low quartz (silicon(IV) oxide), S_O-O_i, C1-symmetric defect with net charge 0 by r2SCAN meta-GGA → length of the defect's O-Si bond 1.631 Å, total spin moment m_spin 0 μ_B